Compound	Symmetry	Case	Functional	Remark	Result
N-substituted Si3Ge (P-4m2, 1.56% of Ge atoms replaced, dopant density 1.9×10²⁰ cm⁻³)	-	ordered alloy, periodic array of neutral dopants, at the undoped r2SCAN lattice, site symmetry m, no spin-orbit coupling	LAK on r2SCAN geometries	not checked against measurements; another form is close in energy, and other methods may prefer it	energy of the conduction valley at 0.33 of the way from Γ to Z relative to the band edge in the undoped host 0.156 eV
an In dangling bond (backed by two P and one O) with added Cl near the interface of HfO2 on In-terminated InP(001)	-	1.0 Å into the InP from interface 2, the lower cation-terminated (001) face of InP against HfO2	HISS	one site in one model; the site was built around H, so may be tight; a lower structure may be missing; the passivant also bonds to other atoms; not checked against measurements	defect passivation energy with a reservoir of Cl2 molecules and a mid-gap Fermi level in InP (negative for an exothermic reaction) -1.11 eV; defect passivation reaction energy from HCl evolving 1/2 H2, exothermic negative, EF at midgap of InP -0.09 eV
RhSi	Pnma, No. 62	vacancy-assisted Li migration, on Si's site, paired with a vacancy of Si, axes b < a < c	PBEsol on r2SCAN geometries	the same calculation in r2SCAN missed its lab check	activation energy of diffusion at a fixed vacancy concentration 0.58 eV
HfSiO4	I41/amd	B on Si's site next to F on O's site, charge -1, spin 1/2, about Cs symmetry, nucleus: O with 1 Si at 1.65 Å and 2 Hf at 2.08 to 2.25 Å, 2.85 Å from the atom with the most spin, mean of 2 alike	r2SCAN on HSE06 geometries	this charge is never the stable one	¹⁷O NQCC 2.79 MHz; net spin within the atom's Voronoi cell 0.051 electrons
AlH(CH3)2 on aluminum-terminated γ-TiAl(110) with a pre-existing chlorine coverage of 8.8 atoms per nm²	-	1.37 nm² cell	RPBE//rev-vdW-DF2	the same calculation in rev-vdW-DF2 missed its lab check on clean surfaces; the surface itself rearranges; the layer rearranges into a lower form than its reference; it may split as it lands; the layer has a lower arrangement that the search missed; the search may have missed a lower arrangement of the layer; may include a further rebuilding of the surface; the layer is metastable	chemisorption or physisorption energy (negative if bound) -0.66 eV
La–Si co-doped polar o-phase HfO2 (Pca2_1) with La on 12.5% and Si on 6.25% of cation sites, compensated by vacancies on 3.12% of O sites	-	stress-free, one quasi-random Hf26La4Si2O62 cell, single domain, axis 1 the long one and 3 along the polarization as counted from fluorite	PBEsol	not checked against measurements	piezoelectric modulus e33 -0.53 C/m²; piezoelectric modulus e31 -0.36 C/m²; piezoelectric modulus e32 -0.41 C/m²; piezoelectric modulus e15 0.51 C/m²; piezoelectric modulus e24 1.35 C/m²
amorphous oxide of Ga and Zn in the atomic ratio 1:2	-	Ga atom (with a share of the trapped electrons; neighbours O at 1.86, 1.87 and 1.99 Å; nearest metal Zn at 2.44 Å; 2.39 Å from the defect) at interstitial H (charge -1; as a hydroxyl; nearest metals Ga at 2.4 Å, Zn at 2.5 Å, Zn at 2.5 Å, Zn at 2.7 Å and Zn at 2.7 Å)	HSE06 on r2SCAN geometries	such values missed their lab check; a learned potential made the glass; metals trap two of the electrons, and in HSE06 such forms are almost never as stable as charge +1; includes a lasting rearrangement of the glass	⁷¹Ga C_Q -28.1 MHz; asymmetry ηQ of the quadrupole coupling tensor 0.66
hydroxylated α-Al2O3(1-102) (4.1 terminal OH/nm², 4.1 bridging OH/nm²)	-	C atom (bonded to 2 H, C and S) of intact adsorbed EtSH, coverage 0.82 per nm²	r2SCAN+rVV10	at best metastable, as a reacted form is lower	C–H bond length 1.09 Å; bond distance R(C–C) 1.52 Å; C–S bond length 1.83 Å; height h above the top non-H atom of the adsorbate-free slab 1.6 Å
MgZnO2 (Pmc2₁) containing 6.6×10²⁰ cm⁻³ Nb dopants on Zn sites (Nb occupancy of 3.12% of the Zn sites)	-	ordered alloy, periodic array of neutral dopants, at the undoped r2SCAN lattice, no spin-orbit coupling	r2SCAN	the same calculation in HSE06 missed its lab check	calculated dopant-induced band-gap change ΔEg between host-derived band edges -0.002 eV
GaAs	-	substitutional O on the As site next to substitutional Be on the Ga site (O_As–Be_Ga), charge -1, spin 1/2, about Cs symmetry, nucleus: As with 4 Ga at 2.44 to 2.46 Å, 2.46 Å from the atom with the most spin, mean of 2 alike	HSE06	this charge is never the stable one	quadrupole coupling constant e²qQ/h of ⁷⁵As 20.4 MHz; asymmetry of the EFG tensor 0.32; net spin within the atom's Voronoi cell 0.051 electrons; Ns↑ − Ns↓ in the atom's PAW sphere 0.004 electrons; p-orbital spin population in the atom's PAW sphere 0.018 electrons; d contribution to the site's PAW-sphere spin magnetisation 0.002 electrons
amorphous oxide of In and Ga in the atomic ratio 1:5	-	Ga atom (bonded to 5 O; 3.89 Å from the defect) at an O vacancy holding one H (charge +1; as H on metal; the missing O was bonded to 3 Ga; nearest metals Ga at 1.9 Å, Ga at 2.2 Å, Ga at 2.5 Å, Ga at 3.4 Å and Ga at 3.4 Å)	HSE06 on r2SCAN geometries	such values missed their lab check; a learned potential made the glass; includes a lasting rearrangement of the glass	⁷¹Ga C_Q 21.5 MHz
amorphous form of InGaZnO4	-	Ga atom (bonded to 4 O; 3.28 Å from the defect) at an O vacancy with one H 3.4 Å away (charge -1; as H on metal; the missing O was bonded to 3 In and 1 Ga; the metals nearest to the vacant site are Ga at 1.5 Å, Zn at 1.9 Å, Ga at 2.2 Å, Zn at 3.2 Å and Ga at 3.3 Å)	LAK on r2SCAN geometries	such values missed their lab check; a learned potential made the glass; metals trap two of the electrons, and in HSE06 such forms are almost never as stable as charge +1	⁷¹Ga C_Q 11.7 MHz
reaction Ni(CH2CHCH2)(Cp)* → Ni(cyclo[CCHCHCHCH])(CH2CHCH2)* + H* on Ni-terminated δ-Ni2Si(100) (axes b < a < c) precovered with 7.6 H per nm²	-	1.05 nm² cell	r2SCAN+rVV10//rev-vdW-DF2	the same calculation in rev-vdW-DF2 missed its lab check on clean surfaces' barriers; the layer rearranges into a higher form than its reference, and a lower one may exist; an adsorbate's ring lies on the surface, and has nearly left its metal; DFT didn't follow the whole path	reaction barrier measured from the adsorbed reactant 1.28 eV
diamond cubic Si	Fd-3m	Sb on Si's site next to Se on Si's site, charge 0, spin 1/2, about C3v symmetry, nucleus: Si with 4 Si at 2.36 Å, 4.46 Å from the atom with the most spin, mean of 3 alike	HSE06	probably depends on the cell's size	net spin within the atom's Voronoi cell 0.002 electrons; Ns↑ − Ns↓ in the atom's PAW sphere 0.002 electrons
hydroxylated α-cristobalite SiO2(101) (single silanols, 4.9 OH/nm²)	-	band of the O-H stretch of hydrogen-bonded OH bonded to Si (the lower in wavenumber of 2 such; one mode per cell) at the reacting site after the step O-HfCl3* + glycol → O-HfCl2(OCH2CH2OH)* + HCl (earlier: HfCl4 binds at O-H and loses Cl as HCl), 1.6 nm² cell	PBEsol	not checked against measurements; another conformer than in r2SCAN+rVV10; the product may have lower forms; rough, from few k-points	in-plane IR intensity per cell (x + y) 1300 km/mol
amorphous indium gallium zinc oxide with an atomic ratio of In:Ga:Zn = 1:4:1	-	O atom (bonded to 1 In and 2 Ga; 2.90 Å from the defect) at an O vacancy (charge +2; the missing O was bonded to 3 Ga; nearest metals Ga at 1.6 Å, Ga at 2.3 Å, Ga at 3.0 Å, Ga at 3.2 Å and Ga at 3.3 Å)	LAK on r2SCAN geometries	such values missed their lab check; a learned potential made the glass; includes a lasting rearrangement of the glass	¹⁷O quadrupolar coupling constant C_Q 4.42 MHz
aqueous-phase Si–Cl bond breaking induced by the OH⁻ ion in Si(SiH3)3–Cl (model cluster for halogen-etched silicon)	-	2 further explicit waters, etchant at 1 mol/L, direct path with no adduct	ωB97M-V/SMD//B3LYP-D4	this method missed its lab check; no saddle was found, so a constrained structure stands in for it	transition-state free energy relative to infinitely separated reactants at 25 °C (Si–O bond forms as Si–Cl bond breaks, with H transfer) 32.7 kJ mol⁻¹
intermediate in the aqueous cleavage of the Si-O bond of Si(OH)3-OC2H5 (a cluster model of deposited SiO2) by OH⁻	-	3 further explicit waters, etchant at 1 mol/L, associative path; at this point: adduct	ωB97M-V/SMD//B3LYP-D4	-	Wiberg bond index of the Si–O bond to the leaving group 0.53; q_IAO(central Si) 1.85 e; IAO-derived partial atomic charge on the O being displaced -0.75 e
Si–H bond of Si(CH3)3–H, a cluster model of hydrogen-rich SiC or SiCO, cleaved by OH⁻ in water	-	3 further explicit waters, etchant at 1 mol/L, associative path	B3LYP-D4/C-PCM	this method missed its lab check	ΔG at 25 °C from the lower to the upper of the two points defining the ωB97M-V barrier 98.2 kJ mol⁻¹
Y–Gd co-doped polar o-phase ZrO2 (Pca2_1) with Y on 3.12% and Gd on 3.12% of cation sites, compensated by vacancies on 1.56% of O sites	-	stress-free, one quasi-random Zr30YGdO63 cell	r2SCAN+rVV10	not checked against measurements	Hill-averaged bulk modulus 204 GPa; Hill-averaged shear modulus 100 GPa
amorphous WO3 network	-	reaction W-O + H2O → W-OH + H-O of one molecule with one W-O bond, at one 1.84 Å bond picked for a low product, with the attacked W bonded to 4 O, and the leaving O to 2 W at an angle of 122° to the bond	PBE0-D3(BJ) on r2SCAN+rVV10 geometries	a learned potential made the glass; its cells are open ones, with large voids	calculated band gap Eg at Γ of the pristine host (no molecule present) 4.51 eV; calculated supercell band gap at Γ with the unreacted molecule nearby 4.52 eV; calculated zone-centre energy gap of the cell at the reaction's saddle point 4.50 eV; calculated cell bandgap at the Γ point after the reaction 4.62 eV
β-Si3N4	-	substitutional Ti on the Si site next to substitutional C on the Si site (Ti_Si–C_Si), charge -3, spin 1/2, about C1 symmetry, nucleus: Si with 4 N at 1.65 to 1.75 Å, 3.08 Å from the atom with the most spin	HSE06	the isotropic part lacks core polarization	²⁹Si principal hyperfine coupling constant (smallest in magnitude) -17.1 MHz; intermediate-magnitude principal value of the ²⁹Si hyperfine tensor -17.5 MHz; largest-magnitude principal component of A(²⁹Si) -20.8 MHz
interstitial H close to the interface of HfO2 on the Ga-terminated (001) surface of GaAs	-	0.1 Å into the amorphous HfO2 from interface 2, the lower cation-terminated (001) face of GaAs against HfO2, bonded to 1 O at charge +1, bonded to 1 Ga + 1 Hf at charge -1	r2SCAN	one site in one model; the H stays a proton, with its electrons on the stack's own atoms; the same calculation in HSE06 missed its lab check	effective U for charge state 0 -0.96 eV
Al4Sb3As	P-43m, No. 215	substitutional Cl on the Sb site (Cl_Sb), an ordered alloy	G0W0@r2SCAN + r2SCAN+rVV10 relaxation energies	spin-orbit coupling matters here, and is left out; not converged with the cell's size; not checked against measurements	ε(2+/0) − Ev 0.74 eV
one Re atom on free-standing monolayer 1H-MoTe2 with O in place of one Te of the upper face	-	-	RPBE on r2SCAN+rVV10 geometries	the same calculation in r2SCAN+rVV10 missed its lab check	E_bind at the most favourable binding site, free-atom reference, positive when bound 3.81 eV; ETS − E_free atom for penetration through the sheet -2.80 eV; ΔE at the most stable site, relative to an adatom on the defect-free sheet -3.07 eV; energy of the penetration transition state referenced to the adatom on the pristine sheet -2.06 eV
bare C54-TiSi2(001)	-	surface Ti atom (bonded to 8 Si, and to N of the adsorbate; 0.1 Å above the adsorbate-free surface's top heavy atom) beside intact adsorbed MeNH2, coverage 0.64 per nm²	r2SCAN+rVV10	the thin slab distorts; the surface is metastable, as it has a lower form	d_min(Ti–Si) 2.58 Å; max. Ti-Si bond distance 2.92 Å; distance from surface Ti to the bonded N atom of the adsorbate 2.24 Å
an extra Ag atom in amorphous silicon oxycarbide with 9% C and no H	-	mean over cells' lowest sites	DD-PBE0 on r2SCAN geometries	not checked against measurements; the glass is a bond-switching model	ε(+/-) − Ev 4.93 eV
an extra Ag atom in phosphosilicate glass with one P to eight Si	-	charge +2, Fermi level at mid-gap, mean over cells' lowest sites	r2SCAN	not checked against measurements; the glass is a bond-switching model; charge or spin leaves the guest in some cells	E_sol (ref. bulk Ag) 5.08 eV; E_sol vs. isolated Ag atom 2.21 eV
cubic Y2O3	-	substitutional Ge on the Y site next to substitutional Ge on the Y site (Ge_Y–Ge_Y), charge +1, spin 1/2, on the Y site with 6 O at a mean 2.28 Å and the Y site with 6 O at a mean 2.28 Å, about C1 symmetry, nucleus: O with 3 Y at 2.17 to 2.23 Å, 2.59 Å from the atom with the most spin	PBEsol on HSE06 geometries	this charge is never the stable one	¹⁷O Fermi contact term -34.2 MHz; ¹⁷O anisotropic HFCC A_aniso (A∥ = A_iso + 2A_aniso) -9.20 MHz; ¹⁷O NQCC -1.99 MHz; net spin within the atom's Voronoi cell 0.075 electrons
amorphous oxide of In and Ga in the atomic ratio 1:1	-	O atom (bonded to 2 In and 1 Ga; 2.58 Å from the defect) at interstitial H (charge -1; as a hydroxyl; nearest metals Ga at 2.3 Å, Ga at 2.5 Å, In at 2.6 Å, Ga at 2.6 Å and In at 2.9 Å)	LAK on r2SCAN geometries	such values missed their lab check; a learned potential made the glass; metals trap two of the electrons, and in HSE06 such forms are almost never as stable as charge +1; includes a lasting rearrangement of the glass	¹⁷O quadrupolar coupling constant C_Q 5.51 MHz
α-Ga2O3 (R-3c) with Ce on 6.25% of the Ga sites (2.6×10²¹ cm⁻³)	-	periodic array of neutral dopants, at the undoped r2SCAN lattice, no spin-orbit coupling	LAK on r2SCAN geometries	not checked against measurements; dopant states pin the Fermi level, so the carrier count is an estimate	energy shift on doping of the lowest component of the split valence band maximum in the minority-spin channel -0.091 eV; spectral weight of the lowest VBM-derived level (minority spin) 45 %; shift due to doping of the second-lowest minority-spin level arising from the splitting of the valence band maximum (VBM) 0.007 eV; spectral weight of the second-lowest VBM-derived level (minority spin) 34 %
amorphous ZrSiO4 network	-	one H2O molecule, at one cell's bottleneck, in a ring of 4 Zr, 2 Si and 6 O atoms, centred 2.03 Å from the nearest atom of the undisturbed glass, closest contact H to O 1.63 Å	transition-state theory on r2SCAN+rVV10	not checked against measurements; a learned potential made the glass; for the intact gas, which may also react with the glass; a lower path may be missing; uncertain by an order of magnitude or more; a real film may be far more permeable	log10(P in mol/m/s/Pa) for the given cell, dilute-gas regime, 200 °C -25.8; log10(P in mol/m/s/Pa) for the given cell, dilute-gas regime, 400 °C -22.9; log10(P in mol/m/s/Pa) for the given cell, dilute-gas regime, 900 °C -19.8